First-principles data

| Crystal | Symmetry | Functional | Bulk modulus K [GPa] |
|---|---|---|---|
| Fe3Ni8 | C2/m, no. 12 | GGA-PBEsol | 223 |
| Lu2SiGeO7 | Cm, no. 8 | SevenNet-0 (machine-learned potential) | 142 |
| V2CoNi2Si4 | I4mm, no. 107 | GGA-PBEsol | 181 |
| Cd4HgSeTe4 | Cm | MACE-MPA-0 (machine-learned potential) | 35 |
| Ta5Pt | Cmmm, no. 65 | MACE-MPA-0 (machine-learned potential) | 224 |
| SrPdTe | I4_1md, no. 109 | GGA-PBEsol | 63 |
| TaNbInC | P-6m2, no. 187 | GGA-PBEsol | 180 |
| CaAlSiO4F | C2/c, no. 15 | PBE0 | 137 |
| ordered CdS0.2Se0.8 | I-4, no. 82 | Stillinger-Weber (force field) | 55 |
| SrPb2Te3 | P-3m1, no. 164 | MACE-MPA-0 (machine-learned potential) | 37 |
| Sr6LiMgIn4 | C2/m, no. 12 | GGA-PBEsol | 26 |
| BaSrBi4O12 | C2/m, no. 12 | SevenNet-l3i5 (machine-learned potential) | 63 |
| Ti2FeIr | P4/mmm, no. 123 | GGA-PBEsol | 217 |
| RbTlIn2I4 | P2/m, no. 10 | optB88-vdW | 15 |
| Ni3AgAl4 | P4/mmm, no. 123 | GGA-PBEsol | 150 |
| K2TeBr4 | I4/mmm | HSE | 9 |
| RbSrCl3 | P4/mbm, no. 127 | r²SCAN | 23 |
| ScRhPt2 | C2/m | GGA-PBEsol | 224 |
| Zr6Al2P | P-62m, no. 189 | r²SCAN | 119 |
| ordered ZnS0.5Te0.5 | I-42d, no. 122 | SG4 | 62 |
| In5GaAl2As8 | Amm2, no. 38 | PET-OMat-S (machine-learned potential) | 54 |
| GaAl4NAs4 | Cm, no. 8 | GGA-PBEsol | 83 |
| Ti6MoW3Rh2 | I4mm, no. 107 | PET-OMat-S (machine-learned potential) | 181 |
| In5Ga2AsSb6 | Cm, no. 8 | GGA-PBEsol | 46 |